We ran PBEsol on LiY2RuO6 [No. 12] and found that its mean distance from the Y site to its 5 nearest neighbours is 2.266 Å. When Y2ZnPtO6 [No. 12] is calculated with HSE06, the mean distance from the Y site to its 5 nearest neighbours is 2.270 Å.